Mg3Cd (space group P63/mmc), r2SCAN structure
functional: r2SCAN + Boltzmann transport with a constant mean free path
remark: this method missed its lab check; the bands' parts of the mean Hall coefficient nearly cancel, so unequal scattering could change even its sign
ordinary Hall coefficient R0 at 295 K in a weak field parallel to a (negative for electron-like carriers): 2.05 ×10⁻¹⁰ m³/C
normal Hall coefficient at 295 K in a weak magnetic field parallel to c (negative for n-type conduction): 2.60 ×10⁻¹⁰ m³/C
orientationally averaged weak-field ordinary Hall coefficient at 295 K: 2.23 ×10⁻¹⁰ m³/C

Y3AlC (space group No. 221), r2SCAN structure
functional: r2SCAN + Boltzmann transport with a constant mean free path
remark: this method missed its lab check; its Fermi surface is small, so slight doping could change this greatly
normal Hall coefficient at 295 K (low field, negative for n-type conduction): -139 ×10⁻¹⁰ m³/C